DFT results

Compound	Space group	Theory	Result
Y₂ZnS₄	No. 62	r²SCAN	average Bader volume of Y 14.6 Å³; average Bader volume of Zn 13.4 Å³; average Bader volume of S 31.4 Å³
Hf₄PtGa₃	No. 25	r²SCAN	average Bader volume of Hf 15.4 Å³; average Bader volume of Pt 26.0 Å³; average Bader volume of Ga 20.6 Å³
Ta2CrFe	Cmcm	r²SCAN	average Bader volume of Ta 15.9 Å³; average Bader volume of Cr 13.2 Å³; average Bader volume of Fe 14.3 Å³
MnIrGe	P-62m	r²SCAN	average Bader volume of Mn 11.2 Å³; average Bader volume of Ir 19.7 Å³; average Bader volume of Ge 14.2 Å³
Sr₂CeCu₂Se₅	No. 12	r²SCAN	average Bader volume of Sr 19.6 Å³; average Bader volume of Ce 19.2 Å³; average Bader volume of Cu 14.4 Å³; average Bader volume of Se 32.0 Å³
Hg₃PF₆	No. 162	r²SCAN	average Bader volume of Hg 24.2 Å³; average Bader volume of P 2.2 Å³; average Bader volume of F 14.4 Å³
LaFeC	C2/m	r²SCAN	average Bader volume of La 24.1 Å³; average Bader volume of Fe 15.8 Å³; average Bader volume of C 12.8 Å³
VWCr₂	No. 225	r²SCAN	average Bader volume of V 10.4 Å³; average Bader volume of W 18.4 Å³; average Bader volume of Cr 11.9 Å³
ScHf2Al6	P6/mmm	r²SCAN	average Bader volume of Sc 11.9 Å³; average Bader volume of Hf 16.7 Å³; average Bader volume of Al 18.9 Å³
Ca₂Hg	No. 62	r²SCAN	average Bader volume of Ca 17.8 Å³; average Bader volume of Hg 58.0 Å³
Na₂Nb₄O₇(SeO₃)₄	No. 2	r²SCAN	average Bader volume of Na 9.1 Å³; average Bader volume of Nb 9.2 Å³; average Bader volume of Se 15.7 Å³; average Bader volume of O 15.4 Å³
Hf₂NbPt	No. 123	r²SCAN	average Bader volume of Hf 15.3 Å³; average Bader volume of Nb 20.6 Å³; average Bader volume of Pt 24.1 Å³
C₄H₁₄Cl₄N₂Sn	No. 14	r2SCAN+rVV10	average Bader volume of N 10.1 Å³; average Bader volume of H 6.0 Å³; average Bader volume of Sn 12.2 Å³; average Bader volume of C 9.0 Å³; average Bader volume of Cl 31.9 Å³
Dy2(SO3)2(SO4)·2H2O	C2/c	r²SCAN	average Bader volume of Dy 13.0 Å³; average Bader volume of H 1.9 Å³; average Bader volume of S 10.1 Å³; average Bader volume of O 14.9 Å³
SnGeTe3	P-31m	r2SCAN+rVV10	average Bader volume of Sn 23.9 Å³; average Bader volume of Ge 20.0 Å³; average Bader volume of Te 38.4 Å³
Ca₆AgGa	No. 139	r²SCAN	average Bader volume of Ca 28.9 Å³; average Bader volume of Ag 46.4 Å³; average Bader volume of Ga 48.7 Å³
ZnNiAl₄O₈	No. 160	r2SCAN+U	average Bader volume of Zn 10.2 Å³; average Bader volume of Ni 10.5 Å³; average Bader volume of Al 3.2 Å³; average Bader volume of O 12.4 Å³
C₂₀H₁₂Cl₂N₂Pd	No. 2	r2SCAN+rVV10	average Bader volume of N 11.5 Å³; average Bader volume of H 6.5 Å³; average Bader volume of Pd 18.8 Å³; average Bader volume of C 10.8 Å³; average Bader volume of Cl 32.7 Å³
Ag₅ZnGa₄	No. 12	r²SCAN	average Bader volume of Ag 18.8 Å³; average Bader volume of Zn 13.7 Å³; average Bader volume of Ga 16.8 Å³
Co₅Zn₂GaB₂	No. 127	r²SCAN	average Bader volume of Co 10.8 Å³; average Bader volume of Zn 10.5 Å³; average Bader volume of Ga 11.6 Å³; average Bader volume of B 7.0 Å³
ErPt2Si2	I4/mmm	r²SCAN	average Bader volume of Er 15.2 Å³; average Bader volume of Pt 21.4 Å³; average Bader volume of Si 13.1 Å³
Li2IrIn	F-43m	r²SCAN	average Bader volume of Li 3.4 Å³; average Bader volume of Ir 32.4 Å³; average Bader volume of In 22.2 Å³
LiBaPt₂Sn₂	No. 164	r²SCAN	average Bader volume of Li 3.6 Å³; average Bader volume of Ba 28.5 Å³; average Bader volume of Pt 31.0 Å³; average Bader volume of Sn 24.3 Å³
Zr₃Tc₂Cu	No. 123	r²SCAN	average Bader volume of Zr 14.2 Å³; average Bader volume of Tc 22.1 Å³; average Bader volume of Cu 18.9 Å³
BaLa₂PdO₅	No. 127	r²SCAN	average Bader volume of Ba 23.8 Å³; average Bader volume of La 17.3 Å³; average Bader volume of Pd 16.9 Å³; average Bader volume of O 13.1 Å³
Mn₂V₂O₇	No. 14	r2SCAN+U	average Bader volume of Mn 10.4 Å³; average Bader volume of V 7.2 Å³; average Bader volume of O 14.9 Å³
NbVCAs	No. 186	r²SCAN	average Bader volume of Nb 12.3 Å³; average Bader volume of V 8.9 Å³; average Bader volume of C 11.7 Å³; average Bader volume of As 19.5 Å³
Mg₅Ni₆Sn	No. 65	r²SCAN	average Bader volume of Mg 5.4 Å³; average Bader volume of Ni 20.3 Å³; average Bader volume of Sn 19.2 Å³
Mg₂Sc₃VS₈	No. 166	r²SCAN	average Bader volume of Mg 6.5 Å³; average Bader volume of Sc 10.0 Å³; average Bader volume of V 10.1 Å³; average Bader volume of S 30.2 Å³
La₂MnPt₄Ge₃	No. 115	r²SCAN	average Bader volume of La 21.0 Å³; average Bader volume of Mn 12.5 Å³; average Bader volume of Pt 23.4 Å³; average Bader volume of Ge 15.7 Å³
Ti₃Ni₄Al	No. 123	r²SCAN	average Bader volume of Ti 9.7 Å³; average Bader volume of Ni 16.6 Å³; average Bader volume of Al 8.2 Å³
C₁₄H₁₅N₅O₆	No. 7	r2SCAN+rVV10	average Bader volume of C 9.2 Å³; average Bader volume of H 5.4 Å³; average Bader volume of O 17.0 Å³; average Bader volume of N 12.1 Å³